Formula	Symmetry	Functional	Result
O24 Sb3 V7	P1	r2SCAN+U	m*_DOS (electrons) 5.3 m0; 300 K effective density of conduction-band states N_C 3.1e+20 per cm³; energy separation to the next conduction band of the same spin 0.12 eV; opposite-spin CB edge relative to the overall CB minimum 0.14 eV; effective mass of holes 36 m0; hole density-of-states effective mass 11 m0
CuAuBi	P-3m1	r2SCAN+rVV10	reflectance (λ = 450 nm) 66 %; reflectance (λ = 550 nm) 71 %; reflectance (λ = 633 nm) 75 %; reflectance (λ = 650 nm) 75 %